First-principles data

[HSE06] Ba1 Na2 Te4 Th1 (#10): theoretical minimum direct energy gap = 1.88 eV, theoretical Eg (with SOC) = 1.64 eV, theoretical spin-orbit-corrected direct band-gap energy = 1.64 eV
[HSE06] Ag1 Cs1 H2 (#122): theoretical minimum direct energy gap = 3.54 eV, theoretical Eg (with SOC) = 3.53 eV
[HSE06] Ca1 Mn1 O7 P2 (#2): theoretical minimum direct energy gap = 5.80 eV
[r²SCAN] Bi2 Hf2 Ni4 Sb2 Zr1 (#121): theoretical minimum direct energy gap = 1.08 eV, theoretical Eg (with SOC) = 0.59 eV
[r²SCAN+U] Cr1 O7 P2 (#14): theoretical minimum direct energy gap = 0.30 eV
[HSE06] Cl6 I2 Na3 U1 (#12): theoretical minimum direct energy gap = 1.75 eV
[HSE06] As1 Ge1 P1 Si1 (#156): theoretical minimum direct energy gap = 1.75 eV, theoretical Eg (with SOC) = 0.71 eV
[HSE06] Cu3PS4 (Pmn21): theoretical minimum direct energy gap = 2.35 eV, theoretical Eg (with SOC) = 2.23 eV
[HSE06] RbCuI2Br6 (P-1): theoretical minimum direct energy gap = 0.88 eV, theoretical Eg (with SOC) = 0.68 eV, theoretical spin-orbit-corrected direct band-gap energy = 0.75 eV
[r²SCAN+U] Na3Ni3AsO8 (P-1): theoretical minimum direct energy gap = 0.41 eV
[HSE06] Cu1 O3 Ti1 (#2): theoretical minimum direct energy gap = 3.65 eV
[r²SCAN+rVV10] Na1 Rb2 Se4 V1 (#70): theoretical minimum direct energy gap = 1.47 eV
[HSE06] CuMg5O6 (C2/m): theoretical minimum direct energy gap = 3.67 eV
[HSE06] NaRu(PO4)2 (R-3): theoretical minimum direct energy gap = 2.10 eV
[GW (G₀W₀@r²SCAN)] Cr1 Mn1 O6 Y2 (#14): theoretical minimum direct energy gap = 2.15 eV, theoretical Eg (with SOC) = 2.01 eV, VBM quasiparticle weight Z = 0.70, quasiparticle renormalization factor Z at the CBM = 0.70
[HSE06] CrSO4·5H2O (#2): theoretical minimum direct energy gap = 4.13 eV
[HSE06] Rb2 Sn1 Te4 Th1 (#10): theoretical minimum direct energy gap = 1.54 eV, theoretical Eg (with SOC) = 1.30 eV, theoretical spin-orbit-corrected direct band-gap energy = 1.48 eV
[r²SCAN+rVV10] Cl7 In3 Th1 (#8): theoretical minimum direct energy gap = 3.06 eV, theoretical Eg (with SOC) = 2.86 eV
[HSE06] Cs3 F9 Mg1 Zn2 (#164): theoretical minimum direct energy gap = 7.26 eV, theoretical Eg (with SOC) = 7.19 eV
[HSE06] Cu1 P2 S6 V1 (#1): theoretical minimum direct energy gap = 2.01 eV
[HSE06] Ac2 K2 O10 Ti3 (#139): theoretical minimum direct energy gap = 3.59 eV, theoretical Eg (with SOC) = 3.47 eV, theoretical spin-orbit-corrected direct band-gap energy = 3.47 eV
[HSE06] B12 Ce1 H12 (#159): theoretical minimum direct energy gap = 1.11 eV
[HSE06] In2SeS (P3m1): theoretical minimum direct energy gap = 2.02 eV, theoretical Eg (with SOC) = 1.04 eV
[HSE06] Br1 Ce1 Mo1 O4 (#7): theoretical minimum direct energy gap = 2.71 eV
[HSE06] Cu2 S1 (#62): theoretical minimum direct energy gap = 1.64 eV, theoretical Eg (with SOC) = 0.84 eV; vs measured: Cu2 S1 (chalcocite, P21/c): band gap 1.2 eV (direct); Cu2 S1 (γ (chalcocite), P21/c): smallest direct gap 1.7 eV (film, 300 K, transmission and reflection)
[r²SCAN] K2 N4 P1 Ta1 (#82): theoretical minimum direct energy gap = 3.48 eV, theoretical Eg (with SOC) = 3.35 eV
[HSE06] O4 Rh1 Sr2 (#142): theoretical minimum direct energy gap = 1.34 eV
[HSE06] CsAsPo2 (R-3m): theoretical minimum direct energy gap = 0.62 eV, theoretical Eg (with SOC) = 0.00 eV
[HSE06] AgCu3Mn4O12 (Im-3): theoretical minimum direct energy gap = 0.73 eV
[HSE06] Cl6 Li1 Rb1 Te1 (#149): theoretical minimum direct energy gap = 3.88 eV, theoretical Eg (with SOC) = 3.49 eV, theoretical spin-orbit-corrected direct band-gap energy = 3.50 eV
[HSE06] Cu6Zn3As4S12 (P1): theoretical minimum direct energy gap = 1.73 eV, theoretical Eg (with SOC) = 1.72 eV
[HSE06] CsTlRe2O8 (P-3m1): theoretical minimum direct energy gap = 4.87 eV, theoretical Eg (with SOC) = 4.70 eV, theoretical spin-orbit-corrected direct band-gap energy = 4.71 eV